{"compound": "Fe2O(CO3)2", "space_group": "C2/c", "method": "r2SCAN+U+rVV10", "valence-band separation Ev1 − Ev2 within the VBM spin channel [eV]": 0.04}